First-principles data

LuAlH<sub>6</sub> (R-3m) / optPBE-vdW (remark: doubtful) / directional harmonic mean hole mass ⟨1/m<sub>h</sub>*⟩⁻¹ 0.472 m_0
RuN3O3Br (P63mc) / HSE06+D3 (remark: doubtful) / directional harmonic mean hole mass ⟨1/m<sub>h</sub>*⟩⁻¹ 2.288 m_0